Simulation summary

compound; case; functional; remark; average length of the stretching bonds [Å]
a-SiO2 surface at a coverage of 4.1 OH/nm²; "band of the Si-O stretch of OH bonded to Si (the higher in wavenumber of 2 such; one mode per cell) at the reacting site before the step O-H* + O-HfCl3* → (O)2HfCl2* + HCl (earlier: HfCl4 binds at O-H and loses Cl as HCl), slab model with a cell area of 1.5 nm²"; rev-vdW-DF2; one small patch, and a learned potential made the glass; 1.603